Computed values

Crystal  Case  Functional  Remark  Lower bound on log10 of the oxidized W:SiOCH uptake-rate ratio at 150 °C  Upper end of the estimated range of log10 of the oxidized W to SiOCH uptake rate ratio at 150 °C
amorphous WO3 with 4.1 OH per nm² (a model of tungsten's native oxide) versus methylated amorphous SiO2 (a model of SiOCH), with 2.8 Si-CH3 and 1.4 OH per nm²  initial uptake of bis(ethylcyclopentadienyl)ruthenium after the inhibitor butylphosphonic acid (100 Pa; a layer with a one-molecule gap in each cell wherever it stays, which leaves SiOCH with none), P_prec = 10 Pa  transition-state theory on rev-vdW-DF2//r2SCAN+rVV10 (no better than guessing on published processes)  this method missed its lab check on sticking probabilities; first steps on ideal surfaces, not a film's selectivity; one patch of a glass that a learned potential made; the limits are for a further step that takes 1 s or no time; the slab may have a lower form; this approach missed its lab check on selectivity; uptake on SiOCH may be too high; uptake on oxidised W is rough  12.3  15.3